First-principles data

Calculations on orthorhombic ZnGeAsP (No. 24) with DFT (PBE) yield a formation energy referenced to the I-42d phases of ZnGeAs2 and ZnGeP2 of 7.503 meV/atom.